r2SCAN with spin–orbit coupling predicts that HgGeSe (space group C2/m) (remark: The undoped crystal's own electrons and holes change the coefficient by 10 μV/K or more up to 10²⁰ per cm³ at 300 K, up to 10²⁰ at 600 K and up to 10²⁰ at 900 K, and the second set's often at heavier doping and lower temperature too. Those values, of which some even have their sign reversed, hang on the overlap, and on giving electrons and holes the same relaxation time. r2SCAN can close a real gap. HSE06 gives these bands no gap) has an intrinsic Seebeck coefficient at 300 K of -19 uV/K, an intrinsic Seebeck coefficient at 600 K of -31 uV/K and an intrinsic Seebeck coefficient at 900 K of -40 uV/K.

HSE06 with spin–orbit coupling predicts that SrSnOTe (space group Pnma) has a Seebeck coefficient S_a of the undoped material at 900 K of -317 uV/K, an undoped b-axis Seebeck coefficient at 900 K of 233 uV/K and an intrinsic Seebeck coefficient along the c axis at 900 K of 436 uV/K.

r2SCAN with spin–orbit coupling gives hexagonal intermetallic CaZnSn (space group P6_3/mmc) (remark: The undoped crystal's own electrons and holes change the coefficient by 10 μV/K or more up to 10²⁰ per cm³ at 300 K, up to 10²⁰ at 600 K and up to 10²⁰ at 900 K, and the second set's often at heavier doping and lower temperature too. Those values, of which some even have their sign reversed, hang on the overlap, and on giving electrons and holes the same relaxation time. r2SCAN can close a real gap. HSE06 gives these bands no gap) an intrinsic Seebeck coefficient at 300 K of -32 uV/K, an intrinsic Seebeck coefficient at 600 K of -52 uV/K and an intrinsic Seebeck coefficient at 900 K of -57 uV/K.

r2SCAN with spin–orbit coupling gives cubic La4Ge3 (lanthanum germanide) (space group I-43d) (remark: The undoped crystal's own electrons and holes change the coefficient by 10 μV/K or more up to 10¹⁹ per cm³ at 300 K, up to 10²⁰ at 600 K and up to 10²⁰ at 900 K, and the second set's often at heavier doping and lower temperature too. Those values, of which some even have their sign reversed, hang on the overlap, and on giving electrons and holes the same relaxation time. r2SCAN can close a real gap. HSE06 gives these bands no gap) an intrinsic Seebeck coefficient at 300 K of -6 uV/K, an intrinsic Seebeck coefficient at 600 K of 38 uV/K and an intrinsic Seebeck coefficient at 900 K of 41 uV/K.

r2SCAN with spin–orbit coupling gives monoclinic Cu2Al2TeS3 (space group C2) an intrinsic thermopower along the most conductive direction at 900 K of -622 uV/K, a thermopower S at 900 K (undoped, direction of second-highest electrical conductivity) of -673 uV/K and an undoped Seebeck coefficient along the third-best conducting direction at 900 K of -753 uV/K.

r2SCAN with spin–orbit coupling predicts that rhombohedral scandium(III) selenide (space group R-3) (remark: The undoped crystal's own electrons and holes change the coefficient by 10 μV/K or more up to 10¹⁸ per cm³ at 900 K, and the second set's often at heavier doping and lower temperature too. Those values hang on the gap, and on giving electrons and holes the same relaxation time. r2SCAN usually makes a gap too narrow. HSE06 gives these bands a gap of 1.68 eV) has an intrinsic Seebeck coefficient at 600 K of 436 uV/K and an intrinsic Seebeck coefficient at 900 K of 310 uV/K.

HSE06 with spin–orbit coupling gives orthorhombic PdSe2 (space group Pbca) an intrinsic Seebeck coefficient at 300 K of -240 uV/K, an intrinsic Seebeck coefficient at 600 K of -127 uV/K and an intrinsic Seebeck coefficient at 900 K of -76 uV/K.

r2SCAN with spin–orbit coupling gives CdSnSbP (space group I212121) (remark: The undoped crystal's own electrons and holes change the coefficient by 10 μV/K or more up to 10¹⁸ per cm³ at 300 K, up to 10¹⁹ at 600 K and up to 10²⁰ at 900 K, and the second set's often at heavier doping and lower temperature too. Those values, of which some even have their sign reversed, hang on the gap, and on giving electrons and holes the same relaxation time. r2SCAN usually makes a gap too narrow. HSE06 gives these bands a gap of 0.28 eV) an intrinsic Seebeck coefficient along the c axis at 300 K of -72 uV/K, an intrinsic Seebeck coefficient along the c axis at 600 K of -76 uV/K and an intrinsic Seebeck coefficient along the c axis at 900 K of -85 uV/K.

r2SCAN with spin–orbit coupling gives arsenopyrite iron arsenic sulfide (remark: The undoped crystal's own electrons and holes change the coefficient by 10 μV/K or more up to 10¹⁸ per cm³ at 600 K and up to 10²⁰ at 900 K, and the second set's often at heavier doping and lower temperature too. Those values, of which some even have their sign reversed, hang on the gap, and on giving electrons and holes the same relaxation time. r2SCAN usually makes a gap too narrow) an intrinsic thermopower along the most conductive direction at 600 K of 211 uV/K, an intrinsic thermopower along the most conductive direction at 900 K of -186 uV/K, a thermopower S at 600 K (undoped, direction of second-highest electrical conductivity) of -100 uV/K, a thermopower S at 900 K (undoped, direction of second-highest electrical conductivity) of 89 uV/K, an undoped Seebeck coefficient along the third-best conducting direction at 600 K of -396 uV/K and an undoped Seebeck coefficient along the third-best conducting direction at 900 K of -309 uV/K.

r2SCAN with spin–orbit coupling gives hexagonal LaRh3Si2 (lanthanum rhodium silicide) (space group P6/mmm) (remark: The undoped crystal's own electrons and holes change the coefficient by 10 μV/K or more up to 10²¹ per cm³ at 300 K, up to 10²¹ at 600 K and up to 10²¹ at 900 K, and the second set's often at heavier doping and lower temperature too. Those values, of which some even have their sign reversed, hang on the overlap, and on giving electrons and holes the same relaxation time) an intrinsic Seebeck coefficient at 300 K of 1 uV/K, an intrinsic Seebeck coefficient at 600 K of 0 uV/K and an intrinsic Seebeck coefficient at 900 K of -2 uV/K.

r2SCAN with spin–orbit coupling gives orthorhombic Sr4(CN2)N2 (space group Pnma) (remark: The undoped crystal's own electrons and holes change the coefficient by 10 μV/K or more up to 10¹⁸ per cm³ at 900 K, and the second set's often at heavier doping and lower temperature too. Those values hang on the gap, and on giving electrons and holes the same relaxation time. r2SCAN usually makes a gap too narrow. HSE06 gives these bands a gap of 2.14 eV; The holes are so heavy that they may hop rather than move in bands, which the calculation assumes) a Seebeck coefficient S_a of the undoped material at 900 K of -708 uV/K, an undoped b-axis Seebeck coefficient at 900 K of -840 uV/K and an intrinsic Seebeck coefficient along the c axis at 900 K of -835 uV/K.

r2SCAN with spin–orbit coupling gives monoclinic SrCaGaGeN (space group P2_1/m) (remark: The undoped crystal's own electrons and holes change the coefficient by 10 μV/K or more up to 10¹⁸ per cm³ at 300 K, up to 10¹⁹ at 600 K and up to 10²⁰ at 900 K, and the second set's often at heavier doping and lower temperature too. Those values hang on the gap, and on giving electrons and holes the same relaxation time. r2SCAN usually makes a gap too narrow. HSE06 gives these bands a gap of 0.49 eV) an undoped Seebeck coefficient along the third-best conducting direction at 300 K of 45 uV/K, an undoped Seebeck coefficient along the third-best conducting direction at 600 K of -36 uV/K and an undoped Seebeck coefficient along the third-best conducting direction at 900 K of -70 uV/K.